Compound  Space group  System  Theory  Result
sodium tantalum oxide (NaTaO3)  R-3  oxygen vacancy  the study of a defect in DD-RSH-CAM (with r2SCAN's lattice and size correction)  donor ionization energy of the anion vacancy relative to the conduction band edge from DD-RSH-CAM 2.94 eV; EA − E_VBM of the defect (DD-RSH-CAM) 6.74 eV; deepest defect level from the nearest band edge (DD-RSH-CAM) 2.94 eV
Co2HfGe  Cmcm  -  r²SCAN  max. atomic moment 1.35 Bohr magnetons; μ0M 0.00 T; energy gain of the FM state over the most stable alternative spin configuration -155 meV per magnetic atom